Computed values

SnSSe, sheet, -0.8% biaxial strain in its plane by DFT-PBE → theoretical lowest direct band-gap energy E_dir 1.338 eV